DFT results

| Crystal | System | Functional | Remark | Result |
|---|---|---|---|---|
| cubic Laves phase Al2La | at the r2SCAN equilibrium geometry | r²SCAN + spin-orbit coupling | - | ballistic conductance per area (across the (001) plane) 0.452 ×10¹⁵ S/m²; ballistic conductance per area (across the (110) plane) 0.445 ×10¹⁵ S/m²; ballistic conductance per area (across the (111) plane) 0.452 ×10¹⁵ S/m² |
| decomposition of surface-bound CH3CH2CH2CH3 to surface-bound CH3CH2CH2CH2 and hydrogen adatom on Ir(211) | - | optB88-vdW//rev-vdW-DF2 | not checked against measurements | reaction energy (each species adsorbed separately) -0.52 eV |
| the gas-phase ion-pair formation e⁻ + HfCp(OMe)2 → Hf(OMe)2⁺ + Cp⁻ + e⁻ | - | B2GP-PLYP-D3(BJ)//ωB97X-D3(BJ) | not checked against measurements | thermochemical threshold energy at 0 K 8.55 eV |
| O_i defect in amorphous In-Zn oxide, cation ratio In:Zn = 1:3 | at a site where it rests at charge 0 as a peroxide ion, with O bonded to Zn at 2.07 Å, In at 2.28 Å, In at 2.41 Å, and O bonded to Zn at 2.05 Å, Zn at 2.10 Å, In at 2.22 Å, Fermi level at the conduction band minimum, against ½O2 | HISS | a learned potential made the glass; not checked against measurements, and a related check on crystals missed; a single hole may be bound too weakly; one site in one model | formation energy (charge -1) -0.48 eV |
| NH* → H* + N* on Hf/N-terminated HfN(100) | - | harmonic transition-state theory on optB88-vdW//rev-vdW-DF2 | the same calculation in rev-vdW-DF2 missed its lab check on barriers; the program warned about an electronic state | log10 of the forward rate constant in s⁻¹ (200 °C) -8.2; log10 of the forward rate constant in s⁻¹ (300 °C) -4.6; log10 of the forward rate constant in s⁻¹ (400 °C) -2.1; log10 of the backward rate constant in s⁻¹ (300 °C, per site at unit coverages) 2.4 |
| surface reaction SiHN(CH3)2_ads → SiN(CH3)2_ads + H_ads on NiSi(111), Ni/Si termination | - | r²SCAN+rVV10//rev-vdW-DF2 | the same calculation in rev-vdW-DF2 missed its lab check | activation barrier from the adsorbed reactant 0.64 eV |
| gas-phase reaction AsCl2(NHMe) → AsCl2 + NHMe | - | a collision-limit estimate on r²SCAN-D4//PBE0-D3(BJ) | not checked against measurements | log10 of an upper bound on the high-pressure rate constant in s⁻¹ (200 °C) -8.7; log10 of an upper bound on the high-pressure rate constant in s⁻¹ (300 °C) -3.9; log10 of an upper bound on the high-pressure rate constant in s⁻¹ (400 °C) -0.5 |
| H2O + Y(OH)2(OHf(OH)3)(H2O) = Hf(OH)4 + Y(OH)3(H2O) (aqueous, left to right) | purely implicit solvation in pure water, undissociated molecules at 1 M | ωB97M-V/C-PCM//B3LYP-D4 | checked against only a few measurements | Gibbs energy of reaction at 25 °C 16.4 kJ/mol |
| one lithium atom on an unsupported 1H-phase MoS2 monolayer with one sulfur vacancy on the upper side | adsorbed state reached from the upper face, periodic substrate layer of 80 atoms | r²SCAN+rVV10 | - | highest filled level relative to the vacuum (on the atom's side) -5.08 eV; lowest empty level relative to the vacuum (on the atom's side) -4.49 eV |
| α-cristobalite SiO2(101) with 4.9 NH2 per nm² | band of the Si-N stretch of NH2 bonded to Hf and Si (mixed with the motion of the slab's own bonds; 2 modes per cell) at the reacting site after the step N-H* + HfCl4 → N-HfCl3* + HCl, 1.6 nm² cell | rev-vdW-DF2 | such values missed their lab check in r2SCAN+rVV10; one of several forms of this termination; the product may have lower forms | harmonic wavenumber (intensity-weighted mean) 806 cm-1 |
| wurtzite GaN | Ge–vacancy complex (GeGa–VGa), charge 0, spin 1, about C1 symmetry, nucleus: N with 3 Ga at 1.92 to 1.93 Å, 3.6 Å from the atom with the most spin | HSE06 | - | net p spin on the atom (in its PAW sphere) 0.536 electrons |
| breaking of the gallium–oxygen bond by H3PO4 in water in the Ga(OH)2(H2O)–OSn(OH)3 cluster model of indium, gallium, zinc or tin oxide (for example IGZO or ITO) | 1 M etchant, 3 more waters treated explicitly, bond from the metal to the incoming group forms first | ωB97M-V/C-PCM//B3LYP-D4 | this method missed its lab check; no saddle was found, so a constrained structure stands in for it; includes the metal's uptake of water; the metal may hold too few waters; forms with a further bridge, which can be much lower, were left out | Gibbs energy of the second transition state relative to the separated reactants (Ga-O breaks, 25 °C) -56.7 kJ/mol |
| an adlayer of CH on Si-terminated Mo3Si(110) | 1.35 nm² cell | rev-vdW-DF2 | - | work function (0.7 per nm²) 4.66 eV; mean Bader charge per adsorbate (0.7 per nm²) -1.19 e; work function (3.0 per nm²) 4.53 eV; mean Bader charge per adsorbate (3.0 per nm²) -1.20 e; work function (5.9 per nm²) 4.33 eV; mean Bader charge per adsorbate (5.9 per nm²) -1.29 e |
| gas-phase dissociation Mn(MeCp)(CO)2⁻ → Mn(MeCp)(CO)⁻ + CO | - | ωB97M-V//ωB97X-D3(BJ) | not checked against measurements; spin-contaminated | dissociation energy at 0 K 1.66 eV |
| boron adatom at the silicon-terminated (112) face of tetragonal MoSi2 | - | rev-vdW-DF2 | the surface itself rearranges; an adsorbed atom has sunk below the surface | shortest bond from adsorbate B to surface Si 2.01 Å; shortest bond from adsorbate B to surface Mo 2.44 Å |
| clean molybdenum (110) surface | reaction H2 → H* + H*, slab cell with a surface area of 1.12 nm² | r²SCAN+rVV10 | - | H-H distance at the transition state (a bond that the reaction breaks) 1.06 Å; lower bound on the transition state's imaginary frequency 772 cm-1; zero-point correction to the transition-state energy (relative to the separated reactants) -0.01 eV |